First-principles data

Ba-Ir-Zn compound BaIrZn (P4/nmm) | DFT (r2SCAN) | modulus of rigidity: 18 GPa | elastic modulus (E): 47 GPa